Crystal	Case	Theory	Remark	Result
Zr₃Al with an amorphous structure	melt-quenched	PBEsol	a learned potential made the glass	dens. 5.97 g/cc; volume change from the Pm-3m crystal with as many atoms (uncertain by 0.5 points or more) 3.0 %
ZrO₂ in the tetragonal P42/nmc structure with Sc replacing 6.25% of the cations and H replacing 3.12% of the anions	stress-free, one quasi-random Zr30Sc2O62H2 cell	r2SCAN+rVV10	-	mass density ρ 5.933 g/cc; effective polar vibrational mode frequency 222 cm⁻¹